Within ωB97M-V//ωB97X-D3(BJ), gaseous Ti(NMe2)2(OSiH3) (name: bis(dimethylamido)(siloxo)titanium) (remark: not checked against measurements) is found to have a first adiabatic ionization energy of 6.22 eV.
gaseous PdCl(tmeda) (name: chloro(tetramethylethylenediamine)palladium) was studied in ωB97M-V//ωB97X-D3(BJ) (remark: not checked against measurements), where its first adiabatic ionization energy equals 6.44 eV.
Within ωB97M-V//ωB97X-D3(BJ), gaseous MnCp(CNMe) (name: (cyclopentadienyl)(methyl isocyanide)manganese) (remark: not checked against measurements; spin-contaminated) is found to have a first adiabatic ionization energy of 5.07 eV.
Within B2GP-PLYP-D3(BJ)//ωB97X-D3(BJ), gaseous NiH(dmamp) (name: (1-dimethylamino-2-methyl-2-propoxo)hydridonickel) (remark: not checked against measurements; spin-contaminated) is found to have a first adiabatic ionization energy of 8.19 eV.
gaseous Co(vtms)(CO)2 (name: dicarbonyl(vinyltrimethylsilane)cobalt) was studied in ωB97M-V//ωB97X-D3(BJ) (remark: not checked against measurements), where its first adiabatic ionization energy equals 6.43 eV.
gaseous VH(vinyl)2 (name: hydridodivinylvanadium) was studied in ωB97M-V//ωB97X-D3(BJ) (remark: not checked against measurements), where its adiabatic IP (cation undergoes rearrangement) equals 5.67 eV.
Within ωB97M-V//ωB97X-D3(BJ), gaseous Ti(iPr)3 (name: triisopropyltitanium) (remark: not checked against measurements) is found to have an adiabatic IP (cation undergoes rearrangement) of 5.31 eV.
gaseous Co(EtCp)(OH) (name: (ethylcyclopentadienyl)(hydroxo)cobalt) was studied in PBE0-D3(BJ)//ωB97X-D3(BJ) (remark: not checked against measurements; a ground state's spin is unsure), where its first adiabatic ionization energy equals 7.62 eV.
Within ωB97M-V//ωB97X-D3(BJ), gaseous Co(CO)2(NO)(NH3) (name: amminedicarbonyl(nitrosyl)cobalt) (remark: not checked against measurements; unsure, as CCSD(T) disagrees; spin-contaminated) is found to have a first adiabatic ionization energy of 6.61 eV and a vertical detachment energy of the anion (weakly bound fragments) of 2.18 eV.
Within CCSD(T)//ωB97X-D3(BJ), gaseous SeH(NEt2) (name: (diethylamido)hydridoselenium) (remark: not checked against measurements; the ion is at best metastable) is found to have a first adiabatic ionization energy of 7.55 eV.
gaseous Cr(O)H(NMe2) (name: (dimethylamido)hydridooxochromium) was studied in ωB97M-V//ωB97X-D3(BJ) (remark: not checked against measurements; spin-contaminated), where its first adiabatic ionization energy equals 8.15 eV.
Within ωB97M-V//ωB97X-D3(BJ), gaseous Mn(NH2)(CO)3 (name: amidotricarbonylmanganese) (remark: not checked against measurements; unsure, as CCSD(T) disagrees; a ground state's spin is unsure) is found to have a first adiabatic ionization energy of 6.66 eV.
gaseous FeBr(CO)3 (name: bromotricarbonyliron) was studied in CCSD(T)//ωB97X-D3(BJ) (remark: not checked against measurements; a large triples correction; a ground state's spin is unsure), where its first adiabatic ionization energy equals 7.85 eV.
gaseous SbH2(NHtBu) (name: (tert-butylamido)dihydridoantimony) was studied in B2GP-PLYP-D3(BJ)//ωB97X-D3(BJ) (remark: not checked against measurements; the ion is at best metastable), where its first adiabatic ionization energy equals 7.78 eV, its adiabatic electron affinity (AEA) equals -0.34 eV and its VDE of the anion equals 0.82 eV.